hexagonal TaN (tantalum mononitride) in P-62m, vacancy-assisted beryllium migration, on Ta's site, paired with a vacancy of Ta by RPBE on r²SCAN geometries (remark: not checked against measurements; may not be converged with the cell's size) → impurity–vacancy binding energy (positive if attractive) 0.39 eV
orthorhombic TiSi2 (titanium disilicide) in Cmcm, vacancy-assisted osmium migration, on Ti's site, paired with a vacancy of Ti, axes a < c < b by r2SCAN (remark: not checked against measurements) → impurity–vacancy binding energy (positive if attractive) 0.19 eV
orthorhombic Mo2C (dimolybdenum carbide) in Pbcn, vacancy-assisted zirconium migration, on Mo's site, paired with a vacancy of Mo, axes a < c < b by RPBE on r²SCAN geometries (remark: not checked against measurements) → impurity–vacancy binding energy (positive if attractive) 0.05 eV
hexagonal WC (tungsten carbide) in P-6m2, vacancy-assisted lanthanum migration, on W's site, paired with a vacancy of W by optB86b-vdW on r²SCAN geometries (remark: not checked against measurements; may not be converged with the cell's size) → impurity–vacancy binding energy (positive if attractive) 2.54 eV